Crystal & Space group & Case & Functional & Remark & Substitution energy E$_{sub}$ [eV] \\
\hline
ordered ZnS$_{0.25}$Se$_{0.75}$ & I-42m & P substitutional on Se ($\mathrm{P_{Se}}$) (site 2 of 2), sublattice concentration 1/12 & DFT-PBEsol & - & 1.92 \\
V$_3$AsN & Cmcm & C substitutional on N ($\mathrm{C_{N}}$), sublattice concentration 1/6 & DFT-r2SCAN & - & 1.11 \\
Be$_2$Zn$_4$SeTe$_5$ & Cm & Al substitutional on Zn ($\mathrm{Al_{Zn}}$) (site 4 of 4), sublattice concentration 1/12 & r2SCAN+rVV10+SOC & doubtful: it includes the strain energy of another functional's geometry & 1.45 \\
α-TeVO4 & P21/c & In substituting for V, 1 in 8 & r2SCAN+D3(BJ)-ATM & doubtful: it includes the strain energy of another functional's geometry & 3.05 \\
TaMnCoGa & F-43m & Ni substitutional on Co ($\mathrm{Ni_{Co}}$), sublattice concentration 1/8 & GAM & doubtful: it includes the strain energy of another functional's geometry & 0.21 \\
Ti4InSnC2 & P-6m2 & Zn substituting for In, 1 in 4 & DFT-PBEsol & doubtful & 0.49 \\
Ba$_5$GaSi$_2$ & Fmmm & La substitutional on Ba ($\mathrm{La_{Ba}}$) (13-fold site), sublattice concentration 1/20 & PET-OMAD-S (machine-learned potential) & - & -0.19 \\
Ba$_2$SnBiO$_6$ & Fm-3m & As substitutional on Sn ($\mathrm{As_{Sn}}$), sublattice concentration 1/4 & r2SCAN-L & doubtful: it includes the strain energy of another functional's geometry & 1.27 \\
SrIrZn$_2$ & R3m & La substitutional on Sr ($\mathrm{La_{Sr}}$), sublattice concentration 1/8 & DFT-HSE06 & - & -0.76 \\
RbCl$_2$ & I4/mmm & Se substitutional on Cl ($\mathrm{Se_{Cl}}$) (6-fold site), sublattice concentration 1/20 & WC & doubtful: it includes the strain energy of another functional's geometry & 2.52 \\
Cu$_2$Ga$_2$S$_3$Te & C2 & Pb substitutional on Ga ($\mathrm{Pb_{Ga}}$), sublattice concentration 1/8 & PET-OMat-S (machine-learned potential) & - & 1.16 \\
4H-SiC & P63mc & Cl substituting for C (site 1 of 2), 1 in 16 & DFT-HSE06 & doubtful: it includes the strain energy of another functional's geometry & 5.34 \\
LaZr$_4$Se$_8$ & R-3m & Te substitutional on Se ($\mathrm{Te_{Se}}$) (3-fold site), sublattice concentration 1/16 & DFT-r2SCAN & - & 0.82 \\
fluorite-type PtSn$_2$ & Fm-3m & Co substitutional on Sn ($\mathrm{Co_{Sn}}$), sublattice concentration 1/16 & DFT-r2SCAN & doubtful & 1.38 \\
In2GaPAs2 & P1 & Si substituting for P, 1 in 6 & WC & doubtful: it includes the strain energy of another functional's geometry & 1.48 \\
Ni$_3$Sn & P6$_3$/mmc & Fe substitutional on Sn ($\mathrm{Fe_{Sn}}$), sublattice concentration 1/6 & DFT (LDA) & doubtful: it includes the strain energy of another functional's geometry & 1.40 \\
H$_6$AlO$_4$I & C2/c & S substitutional on I ($\mathrm{S_{I}}$), sublattice concentration 1/4 & SOGGA & doubtful: it includes the strain energy of another functional's geometry & 2.71 \\
Ti2MnIr2NiAl2 & P-4m2 & Pt substituting for Ir (site 1 of 2), 1 in 8 & r2SCAN+SOC & - & 0.06 \\
FeB-type titanium monoboride & - & Br substitutional on B ($\mathrm{Br_{B}}$), sublattice concentration 1/16 & r2SCAN-L & doubtful: it includes the strain energy of another functional's geometry & 3.90 \\
Sc2VRh5B2 & P4/mbm & Mo substituting for V, 1 in 4 & DFT-r2SCAN & - & 1.34 \\
Sc2C & P-3m1 & Mg substituting for Sc, 1 in 18 & PET-MAD-S 1.6 (machine-learned potential) & - & 0.76 \\
Rh$_4$NiSi$_2$ & R-3m & Al substitutional on Si ($\mathrm{Al_{Si}}$), sublattice concentration 1/8 & DFT-HSE06 & doubtful: it includes the strain energy of another functional's geometry & -1.72 \\
YLiFr$_{2}$At$_{6}$ & No. 225 & S replacing At (S$_{\mathrm{At}}$), 1 in 24 & DFT-r2SCAN & - & 1.69 \\
niobium(II) sulfide (NbS) & P3m1 & Ba substitutional on Nb ($\mathrm{Ba_{Nb}}$), sublattice concentration 1/18 & r2SCAN+SOC & doubtful: it includes the strain energy of another functional's geometry & 2.29 \\
Cu$_3$SbTe$_4$ & Pmn2$_1$ & Bi substitutional on Sb ($\mathrm{Bi_{Sb}}$), sublattice concentration 1/4 & r2SCAN+D4 & - & -0.06 \\
Ga$_3$Al$_3$P$_2$As$_4$ & Pmm2 & Sn substitutional on Ga ($\mathrm{Sn_{Ga}}$) (next to 3 As and 1 P), sublattice concentration 1/6 & DFT-HSE06 & doubtful: it includes the strain energy of another functional's geometry & 1.95 \\
Nb$_3$WC$_4$ & R-3m & Ta substitutional on W ($\mathrm{Ta_{W}}$), sublattice concentration 1/4 & BEEF-vdW & - & -1.68 \\
Mg$_{12}$RhIn$_3$ & P4/mmm & Tl substitutional on In ($\mathrm{Tl_{In}}$) (site 2 of 2), sublattice concentration 1/6 & DFT-PBEsol & - & 0.08 \\
Fe$_3$Al$_4$ & I4/mmm & Zn substitutional on Fe ($\mathrm{Zn_{Fe}}$) (9-fold site), sublattice concentration 1/15 & MACE-MPA-0 (machine-learned potential) & - & 0.62 \\
Ni$_4$CuIn & F-43m & Zn substitutional on Ni ($\mathrm{Zn_{Ni}}$), sublattice concentration 1/16 & vdW-DF & not the ground state; doubtful: it includes the strain energy of another functional's geometry & -0.40 \\
Zr$_2$FeAl$_3$ & R-3m & Sc substitutional on Zr ($\mathrm{Sc_{Zr}}$), sublattice concentration 1/8 & DFT-PBEsol & - & 0.11 \\
InSb-IV & Cmcm & Sn substituting for Sb (6-fold site), 1 in 12 & PET-OMat-S (machine-learned potential) & - & 0.18 \\